Ge3N4 (space group Fd-3m), on the lattice of Si3N4 by GGA-PBE → B_0 481 GPa [observed: unstrained Ge3N4 (γ, spinel, Fd-3m): bulk modulus 295 GPa (equation of state)]